Within r2SCAN ΔSCF, interstitial O adjacent to substitutional B on the C site (O(i)–B(C)) in 4H-SiC (P6_3mc) (4H polytype, charge +1, on the C site with 4 Si at 1.89 Å, atom: B with 1 O at 1.38 Å and 2 Si at 1.89 Å, part of the defect) (remark: such values missed their lab check, which had only other elements) is found to have an initial-state component of the B 1s XPS chemical shift, referenced to boron substituting for silicon in the -1 charge state of 0.52 eV.

Within r2SCAN ΔSCF on r2SCAN+rVV10 geometries, a B atom (bonded to 4 H and B) of intact adsorbed B2H6 on clean RuAl(110) surface (θ = 1.00 nm⁻²) (remark: not checked against measurements; at best metastable, as a reacted form is lower) is found to have an initial-state component of the B 1s binding-energy shift with respect to B bonded to 4 H and another B in the free B2H6 molecule (vacuum-referenced by adding the adsorbate-free surface's work function) of 0.45 eV.